DFT results

When Li3NaO4Zn2 (space group No. 5) is calculated with r2SCAN meta-GGA, the magnetization M is 0.00 Bohr magnetons per atom.